Simulation summary

Q: What does r²SCAN give for the (100) face of half-Heusler ZrNiBi (top layer ZrBi, then Ni)?
A: The WF is 3.62 eV.

Q: What does HSE06 give for the (3-2-12) surface of Sr6YGa(BO3)6 (R-3) (ending in O over O and 2 O, from the bulk band edges)?
A: The ionisation energy is 7.11 eV.

Task: estimate the HSE06 result for an O-for-P substitution in Zn7P10 (zinc phosphide) (Fdd2) (Wyck. 16b, frac. coords. 0.08 0.25 0.21).
Answer: E(+/-) - E_VBM 1.59 eV and E_CBM - E(+/-) 0.53 eV

Q: What does r²SCAN with HSE06 band edges give for a vanadium-for-La substitution in rhombohedral LaOF?
A: The emission linewidth at room temperature for electron capture by the +2 charge state is 0.81 eV.